compound & case & functional & remark & result \\
\hline
P substituting for Mo at the metastable form of the coincidence interface of tetragonal MoSi2(110) with O-terminated α-quartz SiO2(0001) & one solute atom per 1.59 nm², matched at 9:7 surface cells, rotated by 19°, SiO2 strained by 4.4% and 4% & RPBE & not checked against measurements; an idealized interface, with no sites tried inside the SiO2; the partner has distorted; the clean interface may be only metastable & energy of the solute at its most stable segregation site minus that on a substitutional site in bulk MoSi$_{2}$ -6.43 eV \\
Cu substituting for Si at the coincidence interface of tetragonal MoSi2(110) with Ta-terminated WC-type TaN(0001) & one solute atom per 0.71 nm², matched at 4:9 surface cells, rotated by 0.1°, TaN strained by 2.8% and 2.5% & DFT (PBEsol) & not checked against measurements; an idealized interface, with no sites tried inside the TaN & energy of the solute at its most stable segregation site minus that on a substitutional site in bulk MoSi$_{2}$ -1.01 eV \\
Ru_Si at the (114)[1$\bar{1}$0] symmetric tilt grain boundary in C11b MoSi$_{2}$ & substituting on the most open Si site, one solute atom per 0.81 nm² & DFT (r2SCAN) & not checked against measurements; may not be fully relaxed; the solute relaxes over 1 Å off that site & segregation energy relative to a substitutional site in bulk MoSi$_{2}$ (negative = favorable segregation) -3.25 eV \\
Co substituting for Si at the coincidence interface of tetragonal MoSi2(110) with β-Si3N4(0001) & one solute atom per 0.53 nm², matched at 3:1 surface cells, rotated by 29.9°, Si3N4 strained by 3.1% and 2.8% & DFT (PBEsol) & not checked against measurements; an idealized interface, with no sites tried inside the Si3N4 & energy of the solute at its most stable segregation site minus that on a substitutional site in bulk MoSi$_{2}$ -1.28 eV \\